Calculated properties

r2SCAN+rVV10 predicts that the (001) surface of AuSnAs (C2) (ending in Sn over Au) has a workfunction of 4.35 eV.
r2SCAN+rVV10 predicts that cubic Ba4TiP4(110) (P-43n) (top layer Ba (out of BaP), then P, Ba, Ba2TiP2, P, Ba, P, BaP, TiP, Ba, BaP and BaP, from the bulk band edges) has a conduction band minimum below the vacuum level of 1.30 eV.
DFT-r2SCAN gives tetragonal PtGaTaO6(110) (P42nm) (top layer 3 O, then Pt2Ga2Ta2O6) an outward displacement of the outermost O atoms relative to the slab centre of 0.01 Å.
r2SCAN with HSE06 band edges predicts that a zirconium vacancy defect (VZr) in monoclinic Pb3ZrTi2O9 (Cm) (remark: further charges may be stable) has a (−4/0) defect level above the top of the valence band of 0.60 eV and a (−4/0) defect level below the bottom of the conduction band of 2.78 eV.
DFT-r2SCAN gives monoclinic Ba2SrTeO6(20-1) (C2/m) (top layer a half-occupied layer of Sr, then BaO2) a surface formation energy of 1.10 J m⁻².
r2SCAN+rVV10 with HSE06 band edges gives interstitial Te in BiInTe2 (R3m) (in the growth that favours it most) (remark: further charges may be stable; The perfect crystal gains by a distortion that a defect or a carrier set off in another calculation, so it is probably unstable at 0 K, and these numbers are for the undistorted form) an E_f(q = 0, E_F = E_VBM) of 0.75 eV and an E_f(q = -2, E_F = E_VBM) of 0.76 eV.
DFT-r2SCAN predicts that tetragonal CaGa2Al2(001) (I4/mmm) (top layer a half-occupied layer of Ca, then Ga) has an outward displacement of the outermost Ca atoms relative to the slab centre of -0.14 Å.
DFT-HSE06 gives rhombohedral HgMn3Cl8 (R-3m) a theoretical monolayer energy gap of 3.44 eV.
DFT-r2SCAN predicts that dilute-limit Cu incorporation in hexagonal HfMn6Sn6 (P6/mmm) (remark: it replaces Mn) has an enthalpy of solution at saturation of 0.41 eV and a misfit volume ΔV of -3.3 Å³ per solute atom.
r2SCAN+rVV10 gives orthorhombic PbSe(111) (Cmcm) (top layer PbSe, then PbSe) a theoretical surface electronic gap of 1.16 eV.
DFT-HSE06 predicts that fluorine on the oxygen site (FO) in α-AgI3O8 (site 4c at 0.08 0.25 0.41) has a (−1/+1) defect level above the top of the valence band of 1.95 eV and a (−1/+1) defect level below the bottom of the conduction band of 1.77 eV.
DFT-HSE06 predicts that chlorine on the oxygen site (ClO) in monoclinic Y2Mo4O15 (P21/c) (site 4e at 0.28 0.65 0.08) has a (0/+1) defect level above the top of the valence band of 3.45 eV and a donor ionization energy (0/+1) of 1.35 eV.
r2SCAN+rVV10 gives a neutral Ge vacancy in GeSiS3 (P21/c) (Ge-rich) an E_f of 1.69 eV.
r2SCAN+rVV10 with HSE06 band edges predicts that nitrogen on the sulfur site (NS) in monoclinic GeSb4S7 (P21/m) (site 2e at 0.26 0.25 0.46, in the growth that favours it most) has a defect formation energy E^f for a mid-gap Fermi level of 2.16 eV.
r2SCAN+U gives the (011) surface of Rb2NaCoF6 (Immm) (ending in half a plane of Na over Rb) a surface formation energy of 0.50 J m⁻².
DFT-r2SCAN predicts that orthorhombic Y3Ir2PdIn2Sn(131) (Amm2) (top layer Pd0.5In (out of PdIn), then Y) has a workfunction of 3.92 eV.